Relaxed structures from a DFT study of Mg on C's site next to S on C's site in C (Fd-3m)

They can include metastable forms and reference structures, such as a clean host or a free molecule. Learned potentials proposed many of the starting structures, and made any amorphous part.

A periodic cell (C254MgS, charge +2), relaxed in r2SCAN:
256
Lattice="-7.1201 7.1201 7.1201 7.1201 -7.1201 7.1201 7.1201 7.1201 -7.1201" pbc="T T T"
C 6.192 8.004 -4.412
C 7.786 6.11 -4.33
C 5.319 5.33 -3.551
C 8.831 5.299 -3.519
C 7.056 7.099 -3.512
C 5.318 8.904 -3.544
C 9.786 2.667 -2.668
C 4.439 4.447 -2.667
C 4.436 8.006 -2.66
C 7.994 4.416 -2.636
C 6.185 6.229 -2.627
C 10.68 1.779 -1.781
C 8.895 3.544 -1.764
C 5.34 3.56 -1.781
C 3.555 5.344 -1.779
C 7.106 5.335 -1.762
C 5.315 7.116 -1.756
C 3.554 8.893 -1.782
C 9.789 0.891 -0.89
C 4.456 2.674 -0.895
C 8.01 2.661 -0.882
C 6.226 4.448 -0.881
C 9.786 4.448 -0.888
C 2.67 4.463 -0.895
C 0.89 6.233 -0.89
C 4.437 6.233 -0.877
C 8.004 6.228 -0.881
C 2.666 8.007 -0.889
C 6.225 8.007 -0.883
C 4.454 9.776 -0.897
C 2.68 11.522 -0.938
C 1.85 1.876 -0.097
C 1.777 12.415 -0.052
C 7.126 0.002 -0.002
C 10.676 0 0
C 5.346 1.784 -0.005
C 8.9 1.777 0.003
C 12.456 1.777 0.003
C 0.002 3.57 -0.001
C 3.577 3.585 -0.007
C 7.121 3.559 0.002
C 1.78 5.347 -0.001
C 5.34 5.347 0.005
C 0.004 7.12 0.004
C 3.553 7.12 0.006
C 1.779 8.894 -0.001
C 5.342 8.895 0.002
C 3.567 10.655 -0.016
C 9.787 -0.888 0.892
C 4.464 0.892 0.887
C 8.013 0.889 0.89
C 11.563 0.889 0.891
C 2.697 2.716 0.885
C 6.237 2.674 0.891
C 9.789 2.669 0.889
C 0.89 4.461 0.889
C 4.46 4.466 0.892
C 8.011 4.45 0.89
C -0.89 6.232 0.889
C 2.668 6.235 0.893
C 6.231 6.233 0.892
C 0.891 8.008 0.892
C 4.449 8.009 0.892
C 2.67 9.779 0.885
C 0.879 11.556 0.893
S 0.985 0.829 0.95
C 7.124 -1.78 1.779
C 10.673 -1.782 1.781
C 5.356 0.007 1.773
C 8.899 0 1.779
C 12.443 -0.004 1.783
C 3.598 1.836 1.78
C 7.126 1.782 1.778
C 10.676 1.78 1.779
C 1.782 3.581 1.782
C 5.362 3.583 1.778
C 8.901 3.56 1.777
C 0 5.346 1.78
C 3.562 5.349 1.781
C 7.125 5.345 1.779
C 1.78 7.121 1.781
C 5.34 7.122 1.78
C -0.001 8.895 1.779
C 3.56 8.897 1.78
C 1.772 10.666 1.773
C -0.064 12.412 1.8
C -0.067 1.848 1.869
Mg 2.282 -0.431 2.21
C 9.786 -2.67 2.668
C 4.479 -0.879 2.658
C 8.011 -0.888 2.668
C 11.558 -0.896 2.676
C 6.241 0.896 2.671
C 9.787 0.887 2.668
C 0.891 2.711 2.703
C 4.496 2.719 2.68
C 8.013 2.669 2.666
C 11.562 2.671 2.67
C -0.891 4.459 2.67
C 2.675 4.465 2.675
C 6.242 4.462 2.669
C 0.892 6.234 2.669
C 4.451 6.235 2.67
C -0.889 8.008 2.666
C 2.67 8.01 2.67
C 0.884 9.781 2.672
C 4.451 9.786 2.667
C -0.935 11.527 2.671
C 2.655 11.547 2.66
C 2.871 1.178 2.877
C 7.121 -3.559 3.557
C 5.343 -1.78 3.56
C 8.898 -1.775 3.555
C 7.124 0.001 3.56
C 10.673 -0.001 3.561
C 3.613 0.054 3.62
C 1.777 1.831 3.605
C 5.363 1.796 3.567
C 8.9 1.775 3.553
C -0.004 3.582 3.578
C 3.57 3.585 3.571
C 7.127 3.561 3.553
C 10.678 3.557 3.553
C -1.777 5.343 3.554
C 1.782 5.349 3.562
C 5.343 5.346 3.557
C 0.005 7.121 3.554
C 3.559 7.122 3.559
C -1.78 8.895 3.553
C 1.78 8.898 3.56
C 5.339 8.899 3.558
C -0.015 10.662 3.564
C 3.558 10.679 3.559
C 4.445 -2.666 4.446
C 8.01 -2.66 4.439
C 9.786 -0.889 4.449
C 8.012 0.889 4.449
C 9.79 2.657 4.438
C -2.664 4.443 4.436
C 8.014 4.44 4.435
C -0.878 6.231 4.438
C 6.229 6.23 4.441
C -2.66 8.008 4.434
C 0.891 8.009 4.45
C 4.446 8.011 4.446
C 2.655 -0.881 4.473
C 6.234 -0.886 4.451
C 0.879 0.887 4.464
C 4.495 0.915 4.496
C -0.893 2.671 4.456
C 2.68 2.718 4.498
C 6.243 2.677 4.454
C 0.894 4.464 4.459
C 4.456 4.464 4.456
C 2.67 6.235 4.451
C -0.895 9.781 4.452
C 5.339 -3.559 5.338
C 8.902 -3.539 5.318
C 3.558 -1.779 5.341
C 7.121 -1.778 5.338
C 8.899 0 5.339
C -0.004 1.782 5.348
C 7.125 1.778 5.342
C 8.899 3.537 5.317
C -1.779 3.558 5.339
C 5.341 3.561 5.342
C -3.55 5.329 5.315
C 0.006 5.346 5.339
C 3.557 5.346 5.343
C 7.116 5.322 5.318
C -1.758 7.121 5.316
C 1.781 7.123 5.34
C 5.33 7.116 5.329
C -3.543 8.906 5.314
C 0.001 8.897 5.341
C 1.772 0.006 5.354
C 5.359 0.002 5.359
C 3.567 1.795 5.365
C 1.779 3.582 5.363
C 4.449 -4.449 6.228
C 8.013 -4.415 6.195
C 6.227 -2.666 6.227
C 4.451 -0.888 6.234
C 2.67 0.894 6.24
C 6.24 0.891 6.24
C 0.891 2.672 6.237
C 4.454 2.677 6.244
C 8.011 2.663 6.227
C -0.877 4.446 6.223
C 6.227 4.444 6.228
C 2.67 4.462 6.243
C -2.624 6.22 6.18
C 0.893 6.234 6.231
C 4.442 6.23 6.229
C 8.011 6.197 6.189
C -4.423 8.015 6.183
C -0.883 8.009 6.226
C 6.215 8.008 6.213
C 3.56 -3.56 7.12
C 1.78 -1.781 7.122
C 5.34 -1.779 7.121
C -0.001 0 7.125
C 3.56 0 7.123
C 1.779 1.781 7.125
C 5.342 1.778 7.125
C 0.005 3.558 7.122
C 3.554 3.561 7.127
C 7.116 3.552 7.118
C -1.757 5.333 7.104
C 1.78 5.346 7.125
C 5.318 5.324 7.116
C 7.053 7.031 7.052
C -3.522 7.119 7.064
C -4.249 6.023 7.721
C 6.215 -4.433 8.012
C 4.446 -2.666 8.009
C 2.67 -0.891 8.01
C 0.891 0.888 8.011
C 4.449 0.888 8.011
C -0.88 2.66 8.009
C 2.666 2.668 8.013
C 6.225 2.663 8.013
C -2.625 4.404 7.984
C 4.436 4.44 8.014
C 0.892 4.451 8.011
C -0.879 6.229 8.003
C 6.192 6.192 8.016
C -3.507 5.28 8.846
C 5.33 -3.549 8.903
C 3.559 -1.779 8.898
C 1.78 -0.002 8.898
C 5.34 -0.001 8.898
C 0.004 1.776 8.899
C 3.553 1.773 8.9
C -1.761 3.541 8.898
C 5.315 3.536 8.903
C 1.778 3.56 8.9
C 2.67 -2.671 9.784
C 0.892 -0.889 9.786
C 4.451 -0.89 9.785
C -0.89 0.89 9.788
C 2.668 0.887 9.785
C 0.89 2.67 9.787
C 4.437 2.657 9.787
C -0.886 4.448 9.786
C 1.782 -1.783 10.671
C 0 0 10.674
C 3.563 -0.001 10.671
C 1.78 1.781 10.673
C 3.555 3.558 10.675
C 2.675 -0.895 11.555
C 0.89 0.891 11.558
C -0.893 2.672 11.565
C 2.67 2.675 11.557
C 1.782 -0.002 12.438
C 0.002 1.781 12.45

A periodic cell (C254MgS, charge +2), relaxed in r2SCAN:
256
Lattice="-7.1201 7.1201 7.1201 7.1201 -7.1201 7.1201 7.1201 7.1201 -7.1201" pbc="T T T"
C 7.117 5.342 -5.337
C 5.341 7.121 -5.339
C 4.453 6.23 -4.451
C 6.228 4.45 -4.449
C 7.111 3.56 -3.552
C 5.34 5.339 -3.561
C 3.565 7.121 -3.562
C 2.674 2.67 -2.67
C 6.225 2.667 -2.667
C 4.451 4.442 -2.676
C 2.678 6.229 -2.675
C 6.227 6.23 -2.671
C 4.452 8.007 -2.674
C 9.739 2.677 -2.588
C 7.99 4.452 -2.65
C 7.113 1.78 -1.774
C 1.788 3.561 -1.779
C 5.337 3.555 -1.781
C 3.562 5.325 -1.793
C 7.109 5.341 -1.772
C 5.339 7.114 -1.786
C 3.56 8.893 -1.788
C 10.638 1.777 -1.731
C 8.854 3.565 -1.726
C 2.666 0.892 -0.893
C 6.228 0.892 -0.889
C 9.771 0.883 -0.862
C 0.889 2.677 -0.89
C 4.448 2.666 -0.89
C 7.986 2.671 -0.862
C 2.672 4.442 -0.892
C 6.224 4.441 -0.888
C 0.89 6.228 -0.889
C 4.449 6.202 -0.914
C 2.668 7.99 -0.909
C 3.562 0.003 -0.002
C 7.127 0.01 -0.001
C 10.679 -0.001 0.009
C 1.778 1.778 -0.001
C 5.338 1.78 0.002
C 8.889 1.782 0.018
C 0 3.561 0.009
C 3.559 3.553 -0.001
C 7.106 3.557 0.015
C 1.774 5.325 -0.005
C 5.337 5.322 -0.011
C 3.554 7.066 -0.045
C 1.752 8.867 -0.028
C 4.442 7.928 0.84
C 2.618 9.727 0.839
C 2.669 -0.885 0.889
C 6.25 -0.87 0.889
C 9.798 -0.887 0.893
C 13.348 -0.887 0.887
C 0.886 0.892 0.887
C 4.45 0.892 0.891
C 8.011 0.896 0.899
C 11.57 0.891 0.895
C -0.891 2.67 0.895
C 2.668 2.667 0.889
C 6.223 2.669 0.898
C 9.787 2.672 0.901
C 0.887 4.442 0.893
C 4.448 4.44 0.888
C 8.007 4.447 0.899
C -0.896 6.229 0.899
C 2.658 6.202 0.879
C 6.236 6.203 0.872
C 0.87 7.99 0.889
C 0.885 11.571 0.889
C 5.343 7.071 1.739
C 3.473 8.614 1.694
C 10.686 -1.779 1.78
C 3.573 -1.749 1.794
C 7.173 -1.734 1.775
C 1.777 0.003 1.783
C 5.347 0.009 1.781
C 8.914 0.013 1.783
C -0.001 1.779 1.781
C 3.559 1.779 1.78
C 7.119 1.782 1.786
C 10.682 1.783 1.785
C -1.784 3.558 1.785
C 1.778 3.553 1.78
C 5.336 3.555 1.783
C 8.898 3.561 1.787
C -0.014 5.325 1.783
C 3.554 5.323 1.775
C 7.12 5.331 1.78
C -1.783 7.121 1.786
C 1.734 7.066 1.775
C -0.009 8.893 1.781
C -1.779 10.681 1.78
C 1.748 10.666 1.794
C 9.8 -2.668 2.669
C 2.618 -2.619 2.734
C 6.312 -2.619 2.663
C 0.877 -0.878 2.673
C 4.46 -0.876 2.681
C 8.037 -0.866 2.67
C -0.892 0.892 2.67
C 2.67 0.892 2.671
C 6.232 0.895 2.673
C 9.797 0.896 2.672
C -2.671 2.67 2.672
C 0.889 2.666 2.669
C 4.449 2.668 2.67
C 8.01 2.671 2.674
C -0.897 4.442 2.672
C 2.667 4.44 2.669
C 6.229 4.446 2.671
C -2.672 6.23 2.674
C 0.866 6.202 2.67
C 4.446 6.209 2.667
C 2.619 7.928 2.663
C -0.895 8.007 2.673
C -2.669 9.791 2.67
C 0.875 9.779 2.681
C 7.168 -3.519 3.564
C 1.752 -1.752 3.594
C 5.345 -1.77 3.565
C 8.917 -1.769 3.558
C -0.006 0.005 3.562
C 3.56 0.009 3.568
C 7.125 0.006 3.56
C -1.78 1.78 3.559
C 1.781 1.78 3.559
C 5.34 1.781 3.561
C 8.901 1.781 3.561
C -3.561 3.561 3.562
C -0.002 3.555 3.558
C 3.562 3.555 3.557
C 7.119 3.559 3.562
C -1.782 5.339 3.561
C 1.769 5.322 3.558
C 5.337 5.332 3.558
C -3.56 7.121 3.562
C -0.007 7.114 3.56
C 3.518 7.071 3.564
C -1.782 8.9 3.561
C 1.77 8.895 3.565
C -3.556 10.678 3.557
C 3.473 -3.473 3.846
C 0.89 0.892 4.449
C 8.01 0.891 4.448
C -0.888 2.667 4.446
C 2.677 2.669 4.444
C 6.228 2.67 4.449
C 9.79 2.67 4.448
C -2.67 4.45 4.448
C 0.891 4.441 4.445
C 4.45 4.446 4.45
C 8.006 4.453 4.449
C -0.892 6.23 4.448
C 6.219 6.238 4.44
C -2.671 8.012 4.449
C 6.263 -4.347 4.484
C 8.037 -2.651 4.457
C 4.442 -2.619 4.532
C 2.668 -0.87 4.471
C 6.235 -0.883 4.456
C 4.452 0.895 4.453
C 2.651 6.203 4.457
C 0.883 8.005 4.456
C 4.346 7.977 4.484
C 7.115 -5.333 5.336
C 7.125 -1.773 5.346
C 1.778 0.01 5.348
C 5.339 0.006 5.346
C 8.898 -0.007 5.33
C 0.005 1.78 5.334
C 3.565 1.782 5.339
C 7.114 1.778 5.335
C -1.773 3.56 5.332
C 1.794 3.557 5.327
C 5.341 3.559 5.34
C 8.897 3.557 5.338
C -3.558 5.342 5.338
C 0.007 5.341 5.33
C 3.559 5.331 5.341
C 7.117 5.344 5.338
C -1.779 7.125 5.335
C 1.773 7.115 5.346
C 5.333 7.125 5.336
C -3.56 8.899 5.34
C 5.343 -3.519 5.389
C 3.554 -1.734 5.394
C 6.219 -6.219 6.222
C 0.89 -0.89 6.232
C -0.885 0.885 6.224
C 2.678 0.896 6.232
C 6.227 0.891 6.231
C -2.66 2.659 6.216
C 0.917 2.671 6.206
C 4.453 2.671 6.23
C 7.998 2.667 6.218
C 2.678 4.447 6.228
C -4.451 4.451 6.226
C -0.87 4.452 6.211
C 6.228 4.453 6.227
C -2.668 6.242 6.218
C 0.891 6.23 6.231
C 4.442 6.23 6.23
C 4.446 -4.447 6.252
C 2.658 -2.659 6.258
C 6.236 -2.651 6.258
C 4.449 -0.866 6.258
C 5.337 -5.338 7.128
C 3.554 -3.554 7.137
C 1.774 -1.775 7.136
C 5.337 -1.769 7.138
C 0.005 -0.005 7.114
C 3.562 0.013 7.135
C 7.109 -0.007 7.119
C -1.776 1.775 7.111
C 1.797 1.782 7.11
C 5.34 1.781 7.122
C -3.547 3.546 7.089
C 0.053 3.565 7.075
C 3.566 3.561 7.119
C 7.117 3.557 7.118
C -5.337 5.337 7.124
C 1.795 5.345 7.115
C 5.341 5.342 7.119
C -1.747 5.368 7.093
C 4.448 -2.668 8.021
C 2.672 -0.887 8.019
C 0.917 0.883 7.992
C 4.451 0.896 8.018
C -0.809 2.677 7.96
C 2.68 2.672 8.008
C 6.228 2.67 8.011
C -2.607 4.501 7.959
C 0.917 4.461 7.999
C 4.452 4.452 8.009
C -1.495 3.647 8.814
C 3.559 -1.779 8.907
C 1.788 -0.001 8.9
C 0.048 1.777 8.859
C 3.564 1.783 8.903
C 1.796 3.566 8.895
Mg -3.229 3.229 9.232
C -0.857 0.856 9.687
C 2.668 -2.668 9.793
C 0.889 -0.89 9.783
C 2.674 0.891 9.791
C 0.911 2.673 9.787
S -1.979 1.978 10.482
C 1.778 -1.778 10.682
C -0.005 0.005 10.674
C 1.787 1.782 10.678
C 2.666 -0.887 11.569
C 0.881 0.901 11.56
C 1.776 0.002 12.458
C 0.887 -0.887 13.348
C -0.003 0.002 14.237

A periodic cell (C254MgS, charge +2), relaxed in HSE06:
256
Lattice="-7.0907 7.0907 7.0907 7.0907 -7.0907 7.0907 7.0907 7.0907 -7.0907" pbc="T T T"
C 6.167 7.971 -4.394
C 7.756 6.084 -4.311
C 5.298 5.309 -3.536
C 8.798 5.277 -3.504
C 7.027 7.072 -3.496
C 5.296 8.867 -3.529
C 9.746 2.656 -2.657
C 4.421 4.428 -2.656
C 7.961 4.397 -2.625
C 6.159 6.203 -2.616
C 4.418 7.973 -2.649
C 10.636 1.772 -1.773
C 5.318 3.546 -1.773
C 8.859 3.529 -1.757
C 3.541 5.323 -1.772
C 7.077 5.313 -1.756
C 3.539 8.857 -1.774
C 5.293 7.088 -1.749
C 9.749 0.887 -0.886
C 4.437 2.663 -0.891
C 7.977 2.65 -0.878
C 2.659 4.444 -0.891
C 6.2 4.43 -0.878
C 9.746 4.429 -0.884
C 0.886 6.207 -0.887
C 4.419 6.207 -0.873
C 7.971 6.202 -0.878
C 2.655 7.974 -0.885
C 6.199 7.974 -0.879
C 4.436 9.736 -0.893
C 2.669 11.475 -0.933
C 1.843 1.87 -0.098
C 1.767 12.362 -0.052
C 7.096 0.002 -0.002
C 10.632 0 0
C 5.324 1.777 -0.005
C 8.863 1.769 0.003
C 12.404 1.769 0.003
C 7.092 3.544 0.002
C 0.002 3.555 -0.001
C 3.562 3.571 -0.007
C 1.773 5.325 -0.001
C 5.318 5.325 0.004
C 0.004 7.091 0.004
C 3.539 7.091 0.006
C 1.771 8.858 -0.001
C 5.32 8.858 0.002
C 3.552 10.611 -0.015
C 9.747 -0.884 0.888
S 0.977 0.831 0.941
C 4.445 0.888 0.884
C 7.98 0.886 0.887
C 11.515 0.885 0.887
C 2.686 2.705 0.881
C 6.211 2.663 0.887
C 9.749 2.658 0.885
C 0.886 4.443 0.885
C 4.441 4.447 0.888
C 7.978 4.432 0.887
C -0.886 6.206 0.886
C 2.657 6.209 0.889
C 6.206 6.208 0.888
C 0.888 7.975 0.888
C 4.431 7.976 0.888
C 2.659 9.74 0.882
C 0.875 11.508 0.89
C 7.094 -1.773 1.771
C 10.629 -1.774 1.773
C 5.334 0.006 1.766
C 8.863 0 1.772
C 12.393 -0.004 1.776
C 3.585 1.829 1.771
C 7.096 1.775 1.77
C 10.632 1.772 1.772
C 8.864 3.545 1.77
C 1.774 3.566 1.775
C 5.34 3.569 1.771
C 0 5.324 1.773
C 3.548 5.327 1.774
C 7.096 5.323 1.771
C 1.773 7.092 1.774
C 5.318 7.092 1.773
C -0.001 8.859 1.772
C 3.545 8.86 1.773
C 1.765 10.623 1.766
C -0.063 12.359 1.792
C -0.068 1.841 1.861
Mg 2.273 -0.423 2.195
C 4.459 -0.876 2.648
C 9.746 -2.659 2.657
C 7.978 -0.884 2.656
C 11.511 -0.892 2.664
C 6.215 0.892 2.66
C 9.747 0.884 2.657
C 0.888 2.699 2.691
C 4.477 2.708 2.669
C 7.98 2.658 2.655
C 11.514 2.66 2.659
C -0.887 4.44 2.659
C 2.664 4.446 2.664
C 6.217 4.443 2.658
C 0.889 6.208 2.658
C 4.433 6.209 2.659
C -0.885 7.975 2.655
C 2.658 7.977 2.659
C 0.88 9.741 2.661
C 4.433 9.746 2.656
C -0.931 11.479 2.66
C 2.644 11.501 2.651
C 2.865 1.176 2.872
C 7.092 -3.544 3.543
C 5.321 -1.774 3.546
C 8.862 -1.768 3.54
C 7.094 0.001 3.545
C 10.629 -0.001 3.547
C 8.863 1.767 3.539
C 7.097 3.546 3.539
C 10.633 3.542 3.539
C -1.77 5.321 3.539
C 1.774 5.326 3.548
C 5.321 5.324 3.542
C 8.865 5.315 3.537
C 0.005 7.092 3.54
C 3.544 7.093 3.544
C -1.773 8.859 3.538
C 1.772 8.861 3.546
C 5.317 8.862 3.544
C -0.014 10.619 3.55
C 3.544 10.634 3.544
C 3.599 0.05 3.606
C 1.767 1.824 3.591
C 5.341 1.788 3.552
C -0.005 3.567 3.563
C 3.555 3.569 3.556
C 4.427 -2.656 4.428
C 7.977 -2.648 4.421
C 6.208 -0.883 4.433
C 9.746 -0.885 4.431
C 0.875 0.883 4.445
C 7.979 0.885 4.431
C 9.749 2.646 4.42
C -0.889 2.66 4.438
C 6.217 2.666 4.436
C -2.653 4.425 4.418
C 0.89 4.446 4.441
C 4.438 4.445 4.438
C 7.981 4.422 4.417
C -0.874 6.205 4.42
C 2.659 6.209 4.433
C 6.204 6.204 4.423
C -2.649 7.975 4.416
C 0.887 7.976 4.431
C 4.428 7.978 4.427
C -0.891 9.741 4.433
C 2.644 -0.878 4.453
C 4.477 0.911 4.478
C 2.669 2.706 4.479
C 5.317 -3.544 5.316
C 8.866 -3.524 5.296
C 3.544 -1.772 5.32
C 7.092 -1.77 5.316
C 1.765 0.006 5.331
C 5.337 0.002 5.338
C 8.862 0 5.318
C -0.004 1.775 5.326
C 3.552 1.787 5.343
C 7.095 1.771 5.32
C -1.772 3.543 5.317
C 5.319 3.546 5.32
C 8.862 3.522 5.295
C 1.771 3.568 5.341
C -3.536 5.307 5.294
C 0.006 5.324 5.317
C 3.543 5.324 5.321
C 7.086 5.3 5.296
C -1.751 7.092 5.294
C 1.774 7.093 5.318
C 5.307 7.087 5.307
C -3.529 8.87 5.292
C 0.001 8.861 5.319
C 4.43 -4.43 6.203
C 7.979 -4.396 6.168
C 6.202 -2.655 6.202
C 4.433 -0.884 6.208
C 2.659 0.89 6.214
C 6.214 0.887 6.215
C 0.887 2.661 6.211
C 4.436 2.666 6.218
C 7.978 2.652 6.202
C -0.874 4.427 6.197
C 2.659 4.443 6.217
C 6.201 4.425 6.203
C -2.614 6.194 6.155
C 0.89 6.208 6.205
C 4.424 6.204 6.203
C 7.978 6.172 6.164
C -4.405 7.982 6.158
C -0.88 7.976 6.2
C 6.188 7.975 6.186
C 7.023 7.002 7.022
C -3.506 7.092 7.034
C 3.545 -3.545 7.091
C 1.772 -1.773 7.093
C 5.317 -1.771 7.091
C -0.001 0 7.095
C 3.545 0 7.094
C 1.771 1.774 7.096
C 5.32 1.771 7.096
C 0.004 3.543 7.092
C 3.539 3.546 7.097
C 7.086 3.537 7.089
C -1.75 5.311 7.075
C 1.772 5.324 7.096
C 5.296 5.302 7.087
C -4.225 5.991 7.686
C 6.188 -4.414 7.979
C 4.428 -2.655 7.976
C 2.658 -0.887 7.977
C 0.888 0.884 7.978
C 4.431 0.884 7.978
C -0.876 2.648 7.976
C 2.655 2.657 7.979
C 6.199 2.652 7.98
C -2.613 4.385 7.952
C 0.888 4.432 7.978
C 4.418 4.422 7.981
C -0.876 6.203 7.971
C 6.167 6.166 7.983
C -3.492 5.257 8.813
C 5.307 -3.534 8.867
C 3.544 -1.772 8.861
C 1.773 -0.002 8.862
C 5.318 -0.001 8.861
C 0.004 1.768 8.863
C 3.539 1.766 8.863
C -1.754 3.525 8.861
C 1.771 3.546 8.863
C 5.293 3.521 8.866
C 2.659 -2.66 9.744
C 0.889 -0.885 9.745
C 4.433 -0.887 9.744
C -0.886 0.887 9.747
C 2.657 0.883 9.745
C 4.419 2.646 9.747
C 0.886 2.659 9.747
C -0.882 4.43 9.746
C 0 0 10.63
C 3.548 -0.001 10.627
C 1.773 1.773 10.629
C 3.541 3.544 10.631
C 2.664 -0.892 11.508
C 0.886 0.887 11.511
C -0.889 2.661 11.518
C 2.659 2.664 11.51
C 1.774 -0.002 12.388
C 0.002 1.774 12.399
